Relaxed structures from a DFT study of these cases, among others:
- the reaction HCl(g) → HCl(surface, split or whole) on aminated monoclinic HfO2(001), with 3.8 bridging NH2 and 3.8 bridging OH per nm², after adsorbing 0.9 HCl per nm²
- the removal of one surface atom as H2O(g) on aminated monoclinic HfO2(001), with 3.8 bridging NH2 and 3.8 bridging OH per nm², after adsorbing 0.9 HCl per nm²
- the reaction HCl(g) → HCl(surface, split or whole) on aminated monoclinic HfO2(001), with 3.8 bridging NH2 and 3.8 bridging OH per nm², after adsorbing 1.9 HCl per nm²
- the removal of one surface atom as H2O(g) on aminated monoclinic HfO2(001), with 3.8 bridging NH2 and 3.8 bridging OH per nm², after adsorbing 1.9 HCl per nm²
- the reaction HCl(g) → HCl(surface, split or whole) on aminated monoclinic HfO2(001), with 3.8 bridging NH2 and 3.8 bridging OH per nm², after adsorbing 3.8 HCl per nm²
- the removal of one surface atom as H2O(g) on aminated monoclinic HfO2(001), with 3.8 bridging NH2 and 3.8 bridging OH per nm², after adsorbing 3.8 HCl per nm²
- the reaction HCl(g) → HCl(surface, split or whole) on aminated monoclinic HfO2(001), with 3.8 bridging NH2 and 3.8 bridging OH per nm², after adsorbing 5.7 HCl per nm²
- the removal of one surface atom as HfCl4(g) on aminated monoclinic HfO2(001), with 3.8 bridging NH2 and 3.8 bridging OH per nm², after adsorbing 5.7 HCl per nm²

They can include metastable forms and reference structures, such as a clean host or a free molecule. Learned potentials proposed many of the starting structures, and made any amorphous part.

The starting surface (H24Hf32N8O64), relaxed in r2SCAN+rVV10 with the first 40 atoms held:
128
Lattice="10.179 0 0 0 10.3684 0 0 0 32" pbc="T T F"
H 9.373 1.047 2
H 4.284 1.05 2.001
H 4.287 6.232 2
H 9.374 6.232 2.001
H 3.098 2.048 2.49
H 8.188 2.046 2.488
H 3.101 7.231 2.486
H 8.187 7.23 2.488
N 3.767 1.36 2.815
N 8.857 1.359 2.814
N 3.769 6.543 2.813
N 8.856 6.543 2.814
O 4.429 3.962 3.258
O 9.518 3.962 3.258
O 4.428 9.146 3.258
O 9.518 9.146 3.258
H 0.518 0.019 3.366
H 5.608 0.019 3.366
H 0.519 5.203 3.366
H 5.607 5.203 3.37
O 1.145 0.739 3.639
O 6.234 0.739 3.64
O 1.146 5.925 3.638
O 6.234 5.923 3.642
Hf 2.993 4.974 4.156
Hf 8.082 4.974 4.157
Hf 2.992 10.159 4.157
Hf 8.082 10.158 4.157
Hf 5.071 2.413 4.383
Hf 10.161 2.412 4.382
Hf 5.071 7.597 4.383
Hf 10.16 7.596 4.383
O 1.775 3.385 4.637
O 6.864 3.384 4.637
O 1.775 8.568 4.637
O 6.864 8.569 4.637
O 3.574 1.24 5.471
O 8.664 1.239 5.471
O 3.574 6.424 5.47
O 8.663 6.423 5.471
O 4.037 3.897 5.773
O 9.127 3.897 5.774
O 4.038 9.081 5.774
O 9.127 9.081 5.773
O 0.782 1.691 6.329
O 5.871 1.692 6.33
O 0.781 6.875 6.33
O 5.871 6.876 6.33
Hf 2.464 2.775 6.658
Hf 7.553 2.776 6.658
Hf 2.464 7.959 6.658
Hf 7.553 7.96 6.657
Hf 4.698 0.222 7.11
Hf 9.787 0.221 7.109
Hf 4.697 5.406 7.109
Hf 9.787 5.406 7.11
O 1.322 4.301 7.368
O 6.412 4.303 7.367
O 1.322 9.486 7.366
O 6.412 9.487 7.367
O 3.13 1.334 8.047
O 8.22 1.335 8.047
O 3.13 6.519 8.046
O 8.219 6.518 8.047
O 3.626 3.841 8.331
O 8.714 3.841 8.331
O 3.624 9.024 8.33
O 8.715 9.025 8.33
O 0.34 0.868 9.016
O 5.429 0.868 9.017
O 0.339 6.052 9.016
O 5.428 6.052 9.017
Hf 2.058 4.951 9.27
Hf 7.148 4.952 9.27
Hf 2.059 10.136 9.269
Hf 7.147 10.135 9.27
Hf 4.291 2.405 9.721
Hf 9.379 2.404 9.72
Hf 4.289 7.588 9.719
Hf 9.38 7.589 9.72
O 0.896 3.466 10.03
O 5.986 3.467 10.03
O 0.896 8.651 10.03
O 5.985 8.65 10.03
O 2.712 1.279 10.612
O 7.802 1.278 10.612
O 2.713 6.463 10.611
O 7.802 6.463 10.612
O 3.189 3.94 10.9
O 8.278 3.94 10.901
O 3.189 9.125 10.9
O 8.278 9.124 10.9
O 4.965 1.821 11.755
O 10.054 1.82 11.754
O 4.965 7.005 11.756
O 10.055 7.005 11.755
Hf 1.682 2.759 11.987
Hf 6.773 2.759 11.988
Hf 1.683 7.943 11.987
Hf 6.772 7.943 11.987
Hf 3.754 0.215 12.226
Hf 8.843 0.215 12.226
Hf 3.755 5.399 12.226
Hf 8.844 5.399 12.226
O 0.529 4.456 12.685
O 5.619 4.456 12.686
O 0.529 9.64 12.685
O 5.618 9.64 12.685
H 1.149 5.174 12.984
H 6.239 5.173 12.985
H 1.149 10.358 12.984
H 6.238 10.357 12.985
O 2.32 1.228 13.139
O 7.41 1.229 13.14
O 2.32 6.412 13.139
O 7.411 6.413 13.139
N 2.986 3.827 13.559
N 8.075 3.827 13.559
N 2.985 9.011 13.559
N 8.075 9.012 13.559
H 3.647 3.131 13.883
H 8.736 3.131 13.884
H 3.647 8.315 13.881
H 8.736 8.316 13.883
H 2.465 4.134 14.372
H 7.553 4.133 14.372
H 2.463 9.316 14.372
H 7.553 9.318 14.372

The surface at one coverage (ClH25Hf32N8O64), relaxed in r2SCAN+rVV10 with the first 40 atoms held:
130
Lattice="10.179 0 0 0 10.3684 0 0 0 32" pbc="T T F"
H 9.373 1.047 2
H 4.284 1.05 2.001
H 4.287 6.232 2
H 9.374 6.232 2.001
H 3.098 2.048 2.49
H 8.188 2.046 2.488
H 3.101 7.231 2.486
H 8.187 7.23 2.488
N 3.767 1.36 2.815
N 8.857 1.359 2.814
N 3.769 6.543 2.813
N 8.856 6.543 2.814
O 4.429 3.962 3.258
O 9.518 3.962 3.258
O 4.428 9.146 3.258
O 9.518 9.146 3.258
H 0.518 0.019 3.366
H 5.608 0.019 3.366
H 0.519 5.203 3.366
H 5.607 5.203 3.37
O 1.145 0.739 3.639
O 6.234 0.739 3.64
O 1.146 5.925 3.638
O 6.234 5.923 3.642
Hf 2.993 4.974 4.156
Hf 8.082 4.974 4.157
Hf 2.992 10.159 4.157
Hf 8.082 10.158 4.157
Hf 5.071 2.413 4.383
Hf 10.161 2.412 4.382
Hf 5.071 7.597 4.383
Hf 10.16 7.596 4.383
O 1.775 3.385 4.637
O 6.864 3.384 4.637
O 1.775 8.568 4.637
O 6.864 8.569 4.637
O 3.574 1.24 5.471
O 8.664 1.239 5.471
O 3.574 6.424 5.47
O 8.663 6.423 5.471
O 4.04 3.892 5.766
O 9.125 3.895 5.785
O 4.035 9.075 5.777
O 9.131 9.079 5.784
O 0.789 1.685 6.319
O 5.868 1.7 6.325
O 0.784 6.871 6.316
O 5.872 6.884 6.325
Hf 2.461 2.782 6.653
Hf 7.551 2.773 6.658
Hf 2.45 7.973 6.66
Hf 7.555 7.959 6.662
Hf 4.711 0.212 7.098
Hf 9.798 0.229 7.119
Hf 4.709 5.4 7.093
Hf 9.781 5.419 7.111
O 6.435 4.317 7.347
O 6.447 9.511 7.334
O 1.304 4.294 7.371
O 1.315 9.484 7.396
O 3.136 1.329 8.046
O 3.139 6.524 8.032
O 8.223 1.348 8.061
O 8.221 6.531 8.058
O 3.607 3.838 8.31
O 3.612 9.042 8.346
O 8.714 3.859 8.381
O 8.737 9.043 8.374
O 5.444 0.848 8.981
O 0.356 0.908 9.003
O 5.434 6.036 8.985
O 0.372 6.104 8.974
Hf 7.144 4.948 9.279
Hf 2.062 4.968 9.259
Hf 7.16 10.131 9.275
Hf 2.07 10.159 9.326
Hf 4.243 2.34 9.674
Hf 9.36 2.399 9.742
Hf 4.262 7.563 9.678
Hf 9.423 7.605 9.743
O 6.019 8.592 9.911
O 5.963 3.444 9.958
O 0.856 3.53 10.066
O 0.941 8.67 10.074
O 7.8 1.242 10.627
O 2.651 1.314 10.625
O 2.729 6.45 10.591
O 7.852 6.426 10.617
O 3.209 3.918 10.871
O 3.289 9.12 10.993
O 8.292 9.115 11.023
O 8.243 3.934 11.054
O 4.968 1.679 11.601
O 5.016 6.878 11.619
O 10.133 1.731 11.678
O 10.175 6.905 11.676
Hf 6.703 7.905 11.84
Hf 1.7 2.762 11.903
Hf 6.596 2.814 11.917
Hf 1.767 7.902 12.004
Hf 3.893 5.276 12.232
Hf 8.814 0.348 12.282
Hf 8.87 5.514 12.275
Hf 4.112 0.031 12.467
O 5.839 9.482 12.641
O 0.506 4.42 12.718
O 5.679 4.352 12.716
O 0.434 9.545 12.718
H 1.171 5.112 12.98
H 1.081 10.226 13.015
O 2.436 6.331 13.111
O 2.242 1.111 13.161
O 7.754 1.772 13.184
O 7.765 6.894 13.201
N 2.989 3.695 13.524
N 2.97 8.899 13.65
H 3.705 3.07 13.891
H 3.537 8.152 14.038
H 2.497 1.351 14.063
H 8.311 3.347 14.14
N 8.281 4.373 14.22
H 8.208 8.612 14.201
H 2.493 4.072 14.324
N 8.203 9.636 14.256
H 7.321 4.634 14.437
H 2.469 9.287 14.44
H 7.256 9.948 14.471
Cl 4.735 1.053 14.76
H 8.872 4.655 14.994
H 8.808 9.908 15.024

The surface at one coverage (Cl2H26Hf32N8O64), relaxed in r2SCAN+rVV10 with the first 40 atoms held:
132
Lattice="10.179 0 0 0 10.3684 0 0 0 32" pbc="T T F"
H 9.373 1.047 2
H 4.284 1.05 2.001
H 4.287 6.232 2
H 9.374 6.232 2.001
H 3.098 2.048 2.49
H 8.188 2.046 2.488
H 3.101 7.231 2.486
H 8.187 7.23 2.488
N 3.767 1.36 2.815
N 8.857 1.359 2.814
N 3.769 6.543 2.813
N 8.856 6.543 2.814
O 4.429 3.962 3.258
O 9.518 3.962 3.258
O 4.428 9.146 3.258
O 9.518 9.146 3.258
H 0.518 0.019 3.366
H 5.608 0.019 3.366
H 0.519 5.203 3.366
H 5.607 5.203 3.37
O 1.145 0.739 3.639
O 6.234 0.739 3.64
O 1.146 5.925 3.638
O 6.234 5.923 3.642
Hf 2.993 4.974 4.156
Hf 8.082 4.974 4.157
Hf 2.992 10.159 4.157
Hf 8.082 10.158 4.157
Hf 5.071 2.413 4.383
Hf 10.161 2.412 4.382
Hf 5.071 7.597 4.383
Hf 10.16 7.596 4.383
O 1.775 3.385 4.637
O 6.864 3.384 4.637
O 1.775 8.568 4.637
O 6.864 8.569 4.637
O 3.574 1.24 5.471
O 8.664 1.239 5.471
O 3.574 6.424 5.47
O 8.663 6.423 5.471
O 4.04 3.893 5.78
O 9.124 3.891 5.784
O 4.04 9.077 5.78
O 9.124 9.075 5.784
O 0.784 1.696 6.318
O 5.875 1.691 6.317
O 0.783 6.88 6.318
O 5.875 6.876 6.317
Hf 2.463 2.777 6.655
Hf 7.541 2.789 6.662
Hf 2.462 7.961 6.655
Hf 7.541 7.974 6.662
Hf 4.711 0.223 7.108
Hf 9.795 0.226 7.1
Hf 4.711 5.408 7.107
Hf 9.794 5.41 7.1
O 1.342 4.321 7.339
O 1.342 9.505 7.339
O 6.416 4.307 7.377
O 6.416 9.491 7.377
O 8.224 1.349 8.046
O 3.145 6.532 8.05
O 8.224 6.533 8.046
O 3.145 1.348 8.05
O 3.632 3.861 8.365
O 8.703 3.867 8.376
O 3.632 9.045 8.365
O 8.703 9.051 8.376
O 0.358 0.878 8.969
O 5.464 0.896 8.98
O 0.358 6.062 8.969
O 5.464 6.08 8.98
Hf 2.054 4.949 9.268
Hf 7.168 4.983 9.321
Hf 2.054 10.133 9.268
Hf 7.168 10.167 9.321
Hf 4.293 2.384 9.707
Hf 9.329 2.36 9.698
Hf 9.329 7.544 9.698
Hf 4.293 7.568 9.707
O 0.898 3.438 9.948
O 0.898 8.623 9.948
O 6.011 3.474 10.037
O 6.011 8.658 10.036
O 2.753 1.223 10.608
O 7.846 1.243 10.631
O 2.753 6.407 10.608
O 7.845 6.428 10.63
O 3.198 3.91 11.014
O 3.197 9.095 11.014
O 8.319 3.898 11.074
O 8.319 9.082 11.074
O 10.155 1.637 11.583
O 5.056 1.71 11.615
O 10.155 6.821 11.583
O 5.056 6.894 11.615
Hf 1.617 2.756 11.857
Hf 1.617 7.941 11.857
Hf 6.677 2.861 11.978
Hf 6.677 8.045 11.977
Hf 3.834 0.263 12.267
Hf 3.834 5.448 12.267
Hf 9.122 0.152 12.38
Hf 9.123 5.335 12.381
O 0.648 4.255 12.676
O 5.546 4.368 12.656
O 0.647 9.439 12.676
O 5.546 9.552 12.655
H 6.65 0.459 13.089
O 7.332 1.179 13.133
H 6.65 5.643 13.09
O 7.332 6.363 13.133
O 2.657 1.66 13.208
O 2.657 6.845 13.208
H 3.264 3.257 14.083
H 3.263 8.441 14.082
Cl 8.1 3.729 14.178
N 3.302 4.278 14.224
Cl 8.1 8.914 14.178
N 3.304 9.462 14.225
H 0.782 1.202 14.273
H 0.782 6.388 14.273
N 9.949 1.095 14.359
N 9.949 6.28 14.359
H 9.522 2.007 14.529
H 9.521 7.191 14.529
H 2.415 4.574 14.617
H 2.419 9.76 14.62
H 4.046 4.467 14.889
H 4.05 9.648 14.887
H 9.739 0.492 15.145
H 9.739 5.677 15.145

The surface at one coverage (Cl4H28Hf32N8O64), relaxed in r2SCAN+rVV10 with the first 40 atoms held:
136
Lattice="10.179 0 0 0 10.3684 0 0 0 32" pbc="T T F"
H 9.373 1.047 2
H 4.284 1.05 2.001
H 4.287 6.232 2
H 9.374 6.232 2.001
H 3.098 2.048 2.49
H 8.188 2.046 2.488
H 3.101 7.231 2.486
H 8.187 7.23 2.488
N 3.767 1.36 2.815
N 8.857 1.359 2.814
N 3.769 6.543 2.813
N 8.856 6.543 2.814
O 4.429 3.962 3.258
O 9.518 3.962 3.258
O 4.428 9.146 3.258
O 9.518 9.146 3.258
H 0.518 0.019 3.366
H 5.608 0.019 3.366
H 0.519 5.203 3.366
H 5.607 5.203 3.37
O 1.145 0.739 3.639
O 6.234 0.739 3.64
O 1.146 5.925 3.638
O 6.234 5.923 3.642
Hf 2.993 4.974 4.156
Hf 8.082 4.974 4.157
Hf 2.992 10.159 4.157
Hf 8.082 10.158 4.157
Hf 5.071 2.413 4.383
Hf 10.161 2.412 4.382
Hf 5.071 7.597 4.383
Hf 10.16 7.596 4.383
O 1.775 3.385 4.637
O 6.864 3.384 4.637
O 1.775 8.568 4.637
O 6.864 8.569 4.637
O 3.574 1.24 5.471
O 8.664 1.239 5.471
O 3.574 6.424 5.47
O 8.663 6.423 5.471
O 4.04 3.895 5.777
O 9.13 3.894 5.777
O 4.04 9.079 5.777
O 9.13 9.079 5.777
O 0.778 1.703 6.332
O 5.868 1.703 6.332
O 0.778 6.887 6.332
O 5.867 6.888 6.332
Hf 2.461 2.781 6.657
Hf 7.55 2.781 6.657
Hf 2.46 7.965 6.657
Hf 7.55 7.965 6.657
Hf 4.707 0.22 7.105
Hf 9.797 0.22 7.105
Hf 4.707 5.405 7.105
Hf 9.797 5.404 7.105
O 1.342 4.323 7.35
O 6.432 4.323 7.349
O 1.342 9.507 7.349
O 6.432 9.507 7.35
O 3.138 1.345 8.047
O 8.228 1.345 8.047
O 3.138 6.529 8.047
O 8.228 6.529 8.047
O 3.627 3.859 8.349
O 8.716 3.859 8.349
O 3.627 9.043 8.349
O 8.716 9.043 8.349
O 0.343 0.845 9.008
O 5.432 0.844 9.009
O 0.343 6.029 9.008
O 5.432 6.029 9.009
Hf 2.067 4.947 9.288
Hf 7.156 4.947 9.288
Hf 2.067 10.131 9.289
Hf 7.156 10.131 9.288
Hf 4.279 2.388 9.687
Hf 9.369 2.388 9.687
Hf 4.279 7.572 9.687
Hf 9.369 7.572 9.687
O 0.943 3.395 9.947
O 6.032 3.395 9.948
O 0.943 8.579 9.948
O 6.032 8.579 9.948
O 2.734 1.264 10.606
O 7.823 1.264 10.606
O 2.734 6.448 10.606
O 7.823 6.448 10.606
O 3.196 3.936 11.003
O 8.286 3.936 11.003
O 3.196 9.12 11.004
O 8.286 9.12 11.004
O 4.966 1.779 11.642
O 10.056 1.779 11.642
O 4.966 6.963 11.642
O 10.056 6.963 11.642
Hf 1.657 2.703 11.892
Hf 6.747 2.703 11.892
Hf 1.658 7.887 11.892
Hf 6.747 7.886 11.893
Hf 3.808 0.276 12.333
Hf 8.898 0.276 12.333
Hf 3.809 5.46 12.333
Hf 8.898 5.46 12.333
O 0.55 4.363 12.533
O 5.639 4.362 12.533
O 0.549 9.547 12.533
O 5.638 9.546 12.534
H 1.17 5.065 12.874
H 6.259 5.064 12.873
H 1.169 10.248 12.875
H 6.258 10.248 12.875
O 2.187 1.166 13.071
O 7.276 1.164 13.071
O 2.187 6.349 13.071
O 7.276 6.348 13.071
Cl 2.96 3.703 14.09
Cl 8.05 3.701 14.089
Cl 2.958 8.888 14.09
Cl 8.049 8.886 14.089
N 4.705 1.024 14.386
N 9.795 1.021 14.386
H 0.629 1.149 14.369
H 5.719 1.144 14.372
N 4.705 6.21 14.385
N 9.795 6.207 14.386
H 0.63 6.327 14.373
H 5.72 6.319 14.377
H 4.271 1.924 14.589
H 9.354 1.915 14.597
H 4.28 7.117 14.579
H 9.361 7.107 14.589
H 4.465 0.381 15.13
H 9.565 0.37 15.127
H 4.451 5.576 15.133
H 9.554 5.564 15.13

The surface at one coverage (Cl6H30Hf32N8O64), relaxed in r2SCAN+rVV10 with the first 40 atoms held:
140
Lattice="10.179 0 0 0 10.3684 0 0 0 32" pbc="T T F"
H 9.373 1.047 2
H 4.284 1.05 2.001
H 4.287 6.232 2
H 9.374 6.232 2.001
H 3.098 2.048 2.49
H 8.188 2.046 2.488
H 3.101 7.231 2.486
H 8.187 7.23 2.488
N 3.767 1.36 2.815
N 8.857 1.359 2.814
N 3.769 6.543 2.813
N 8.856 6.543 2.814
O 4.429 3.962 3.258
O 9.518 3.962 3.258
O 4.428 9.146 3.258
O 9.518 9.146 3.258
H 0.518 0.019 3.366
H 5.608 0.019 3.366
H 0.519 5.203 3.366
H 5.607 5.203 3.37
O 1.145 0.739 3.639
O 6.234 0.739 3.64
O 1.146 5.925 3.638
O 6.234 5.923 3.642
Hf 2.993 4.974 4.156
Hf 8.082 4.974 4.157
Hf 2.992 10.159 4.157
Hf 8.082 10.158 4.157
Hf 5.071 2.413 4.383
Hf 10.161 2.412 4.382
Hf 5.071 7.597 4.383
Hf 10.16 7.596 4.383
O 1.775 3.385 4.637
O 6.864 3.384 4.637
O 1.775 8.568 4.637
O 6.864 8.569 4.637
O 3.574 1.24 5.471
O 8.664 1.239 5.471
O 3.574 6.424 5.47
O 8.663 6.423 5.471
O 4.04 3.893 5.773
O 9.13 3.895 5.772
O 4.04 9.078 5.776
O 9.13 9.078 5.777
O 0.778 1.703 6.336
O 5.87 1.699 6.326
O 0.777 6.889 6.333
O 5.87 6.885 6.327
Hf 2.461 2.782 6.658
Hf 7.551 2.781 6.652
Hf 2.46 7.968 6.657
Hf 7.549 7.966 6.658
Hf 4.708 0.221 7.106
Hf 9.8 0.215 7.106
Hf 4.708 5.403 7.1
Hf 9.797 5.403 7.104
O 1.341 4.325 7.345
O 6.425 4.315 7.35
O 1.344 9.508 7.352
O 6.431 9.506 7.351
O 8.231 1.342 8.047
O 3.136 1.343 8.056
O 3.13 6.526 8.051
O 8.221 6.528 8.054
O 3.626 3.857 8.338
O 8.713 3.853 8.332
O 3.626 9.043 8.347
O 8.716 9.039 8.351
O 0.342 0.835 9.015
O 5.448 0.87 8.993
O 0.332 6.021 9.01
O 5.438 6.044 8.986
Hf 2.069 4.959 9.285
Hf 7.16 4.965 9.28
Hf 2.067 10.128 9.297
Hf 7.168 10.144 9.284
Hf 4.268 2.384 9.687
Hf 9.373 2.387 9.677
Hf 4.263 7.558 9.687
Hf 9.362 7.566 9.706
O 0.953 3.388 9.942
O 0.942 8.574 9.947
O 6.014 8.606 9.947
O 6.006 3.434 9.979
O 2.732 1.269 10.63
O 7.839 1.264 10.614
O 2.722 6.447 10.624
O 7.819 6.433 10.635
O 8.307 3.923 10.941
O 3.204 3.96 10.97
O 3.195 9.117 10.992
O 8.275 9.126 10.996
O 4.994 1.727 11.613
O 4.984 6.922 11.596
O 10.07 6.933 11.634
O 10.067 1.796 11.653
Hf 6.764 2.698 11.838
Hf 1.672 2.723 11.868
Hf 1.63 7.952 11.928
Hf 6.669 8.021 11.889
Hf 3.911 0.2 12.336
Hf 8.924 5.422 12.275
Hf 3.803 5.475 12.325
Hf 9.044 0.209 12.353
O 5.57 4.255 12.535
O 0.572 4.399 12.471
O 0.531 9.528 12.495
O 5.601 9.534 12.53
H 1.186 5.105 12.841
H 1.471 0.341 12.988
H 6.563 0.336 12.985
O 2.116 1.102 13.106
O 7.209 1.094 13.098
O 2.178 6.338 13.117
O 7.299 6.392 13.056
H 5.871 4.541 13.413
Cl 3.009 3.587 13.933
Cl 8.032 3.612 13.919
H 6.871 6.319 13.931
Cl 2.961 8.866 14.073
Cl 8.083 8.885 14.096
H 0.392 6.547 14.271
N 9.684 6.066 14.386
N 4.6 0.944 14.476
N 9.7 0.993 14.48
H 5.194 1.766 14.516
H 10.111 1.92 14.63
Cl 4.968 6.153 14.697
H 9.047 6.723 14.827
H 5.1 0.184 14.929
H 0.17 0.332 14.898
H 3.766 1.148 15.016
H 9.841 5.266 15.022
H 2.247 6.165 14.987
H 8.866 0.99 15.06
N 2.243 5.926 15.999
H 1.595 5.073 16.183
H 3.215 5.707 16.217
Cl 0.358 3.67 16.388
H 1.945 6.728 16.544

The surface at one coverage (Cl8H32Hf32N8O64), relaxed in r2SCAN+rVV10 with the first 40 atoms held:
144
Lattice="10.179 0 0 0 10.3684 0 0 0 32" pbc="T T F"
H 9.373 1.047 2
H 4.284 1.05 2.001
H 4.287 6.232 2
H 9.374 6.232 2.001
H 3.098 2.048 2.49
H 8.188 2.046 2.488
H 3.101 7.231 2.486
H 8.187 7.23 2.488
N 3.767 1.36 2.815
N 8.857 1.359 2.814
N 3.769 6.543 2.813
N 8.856 6.543 2.814
O 4.429 3.962 3.258
O 9.518 3.962 3.258
O 4.428 9.146 3.258
O 9.518 9.146 3.258
H 0.518 0.019 3.366
H 5.608 0.019 3.366
H 0.519 5.203 3.366
H 5.607 5.203 3.37
O 1.145 0.739 3.639
O 6.234 0.739 3.64
O 1.146 5.925 3.638
O 6.234 5.923 3.642
Hf 2.993 4.974 4.156
Hf 8.082 4.974 4.157
Hf 2.992 10.159 4.157
Hf 8.082 10.158 4.157
Hf 5.071 2.413 4.383
Hf 10.161 2.412 4.382
Hf 5.071 7.597 4.383
Hf 10.16 7.596 4.383
O 1.775 3.385 4.637
O 6.864 3.384 4.637
O 1.775 8.568 4.637
O 6.864 8.569 4.637
O 3.574 1.24 5.471
O 8.664 1.239 5.471
O 3.574 6.424 5.47
O 8.663 6.423 5.471
O 4.038 3.893 5.776
O 9.13 3.891 5.78
O 4.038 9.076 5.774
O 9.134 9.077 5.774
O 0.783 1.696 6.324
O 5.863 1.717 6.331
O 0.781 6.878 6.324
O 5.865 6.897 6.335
Hf 2.459 2.783 6.658
Hf 7.551 2.783 6.659
Hf 2.451 7.973 6.653
Hf 7.553 7.969 6.657
Hf 4.712 0.218 7.093
Hf 9.8 0.222 7.106
Hf 4.71 5.402 7.098
Hf 9.801 5.4 7.107
O 6.445 4.338 7.334
O 6.458 9.541 7.306
O 1.334 4.306 7.365
O 1.331 9.505 7.359
O 3.143 1.345 8.045
O 3.127 6.526 8.046
O 8.225 1.347 8.061
O 8.228 6.529 8.06
O 3.608 9.048 8.337
O 8.725 9.04 8.349
O 3.629 3.858 8.351
O 8.721 3.857 8.37
O 5.439 0.845 8.982
O 0.351 0.871 8.999
O 0.364 6.048 8.982
O 5.428 6.025 8.99
Hf 2.069 4.949 9.312
Hf 7.158 4.957 9.282
Hf 2.078 10.166 9.3
Hf 7.174 10.167 9.259
Hf 4.282 2.373 9.683
Hf 9.367 2.382 9.73
Hf 4.209 7.541 9.657
Hf 9.386 7.552 9.693
O 5.998 8.597 9.84
O 6.073 3.373 9.915
O 0.925 3.43 10.006
O 0.944 8.618 9.981
O 2.732 1.296 10.602
O 2.707 6.434 10.637
O 7.843 6.409 10.644
O 7.846 1.223 10.654
O 3.219 3.921 10.99
O 3.228 9.137 11.011
O 8.3 9.089 10.981
O 8.327 3.936 11.052
O 4.987 6.9 11.528
O 5.033 1.706 11.6
O 10.133 1.723 11.638
O 10.111 6.891 11.595
Hf 6.631 7.992 11.725
Hf 1.686 2.694 11.899
Hf 6.709 2.823 11.893
Hf 1.61 8.013 11.934
Hf 9.003 0.168 12.298
Hf 3.997 5.358 12.314
Hf 4.062 0.15 12.384
O 5.656 4.343 12.428
Hf 8.918 5.479 12.352
O 5.734 9.475 12.542
O 0.509 4.352 12.57
O 0.491 9.509 12.558
H 1.124 5.013 12.967
H 1.574 0.379 13.142
O 2.271 1.078 13.097
O 2.26 6.32 13.089
O 7.547 1.389 13.161
O 7.446 6.745 13.162
H 6.866 6.443 13.894
Cl 2.97 3.628 14.007
H 2.205 6.453 14.044
Cl 2.991 8.844 14.047
H 7.627 1.599 14.098
N 8.209 9.303 14.122
Cl 7.954 4.011 14.219
H 8.508 8.334 14.232
H 7.2 9.372 14.254
Cl 5.037 0.967 14.745
Cl 4.898 6.283 14.657
Cl 9.991 6.595 14.669
Cl 9.967 1.264 14.917
H 8.65 9.821 14.883
H 5.232 2.875 15.651
H 0.17 3.197 15.685
H 5.171 4.564 15.715
H 0.34 4.883 15.731
H 3.268 0.634 15.785
H 1.582 0.693 15.838
N 5.248 3.693 16.285
N 0.363 4.012 16.298
N 2.441 0.583 16.412
H 6.12 3.702 16.801
H 1.268 3.865 16.803
H 4.431 3.609 16.936
H 2.429 10.048 16.872
H 9.797 4.069 16.985
H 2.506 1.37 17.097
Cl 2.765 3.192 18.067
